Simulation summary

formula; functional; remark; reaction energy (each species adsorbed separately) [eV]
*CH3NCHO → *CH3NCO + *H over Cu(111); optB88-vdW//rev-vdW-DF2; not checked against measurements; 0.94
MoO2Cl2* + Zn* → MoO2Cl* + ZnCl* on Mo(110); optB88-vdW//rev-vdW-DF2; this method puts whole depositions too far uphill; 0.19